N1 Ti1 (Fm-3m, #225), stretched equally in all directions within (110), thickness unconstrained
functional: DFT-r2SCAN
remark: not checked against measurements; run without spin, though a magnetic state lies lower at the highest stress; approximate; only a few wavevectors were tested
soft-phonon-limited theoretical strength (true stress): 37.4 GPa
in-plane equibiaxial strain ΔL/L0 at which the lattice first becomes unstable: 8.0 %